Formula  Symmetry  Theory  Calculated band gap [eV]
SnOS  P213  mBJ  0.58